Simulation summary

crystal & symmetry & functional & result \\
\hline
Zr₄MnNi & I422, No. 97 & r2SCAN meta-GGA & net magnetic moment 0.00 μB per atom \\
Mg₃Au₂Ge & P4/mmm, No. 123 & r2SCAN meta-GGA & permittivity at 633 nm (ε1) -29; permittivity at 633 nm (ε2) 9.2 \\
Ca4PdAg3 & P4/mmm & r2SCAN meta-GGA & calculated band gap 0.00 eV \\
BaSbO₃ & R-3, No. 148 & r2SCAN meta-GGA & energy above hull 69 meV/atom; cohesive energy 4.82 eV/atom; density 6.68 g/cm³; formation energy with spin-orbit coupling -2.190 eV/atom \\
Mg₂NbN₃ & Cmc2₁, No. 36 & r2SCAN meta-GGA & shear modulus 52.1 GPa; Young's modulus 137 GPa; Poisson ratio 0.32; density 3.86 g/cm³; hydrostatic bulk modulus 118 GPa; universal anisotropy index 1.3 \\
Sr₂CaNbO₆ & C2/m, No. 12 & r2SCAN meta-GGA & states at the Fermi level per eV per atom of its element (Sr 4d) 0.068; states at the Fermi level per eV per atom of its element (Ca 3d) 0.048; states at the Fermi level per eV per atom of its element (Nb 4d) 0.011; states at the Fermi level per eV per atom of its element (O 2p) 0.95 \\
Cu(NH3)5F2·NH3 & P21 & r2SCAN+rVV10 & elastic constant (C46) -0.2 GPa \\
SrCa2Au4 & Immm & r2SCAN meta-GGA & mean Bader charge (Sr) 1.47 e; mean Bader charge (Ca) 1.41 e; mean Bader charge (Au) -1.07 e \\
C4H9NO2S & P-1 & r2SCAN+rVV10 & formation energy -0.42 eV per atom \\
C12H17NO4 & P-1 & r2SCAN+rVV10 & volume 8.2 Å³ per atom \\
La₆Mg₂₃Sb & Fm-3m, No. 225 & r2SCAN meta-GGA & reflectance (450 nm) 61 %; reflectance (550 nm) 67 %; reflectance (633 nm) 68 %; reflectance (650 nm) 67 % \\
Na₂Cu₂HfSe₄ & C2/m, No. 12 & r2SCAN+SOC & valence spin splitting 0.00 meV; valence spin splitting coefficient α 0.00 eV Å; conduction spin splitting 0.00 meV; conduction spin splitting coefficient α 0.00 eV Å \\